Calculated properties

Si–H bond cleavage in SiH(SiH<sub>3</sub>)(OH)-H (Si cluster model) by H2O in aqueous solution, model with 3 extra explicit waters, reacting associatively in pure water; DLPNO-CCSD(T)/CBS//B3LYP-D4 plus ωB97M-V/SMD solvation (remark: this method missed its lab check); Gibbs free energy barrier at 25 °C (largest rise from the reactants or any preceding minimum) 114.7 kJ/mol; log10 of the reaction rate per bond in 1/s from the Eyring equation for pure water at 25 °C -7.3
Si-C bond cleavage of the SiF<sub>3</sub>-CF<sub>3</sub> cluster by the HF<sub>2</sub>⁻ anion in aqueous solution (pristine or plasma-exposed low-k film model), 3 additional explicit water molecules, 1 M etchant, associative mechanism; LC-ωPBE-D3(BJ)/SMD//B3LYP-D4 (remark: this method missed its lab check); Gibbs free energy barrier at 25 °C (largest rise from the reactants or any preceding minimum) 116.0 kJ/mol; decadic logarithm of the Eyring–Polanyi rate per bond in s⁻¹ at 25 °C with etchant at 1 mol dm⁻³ -7.5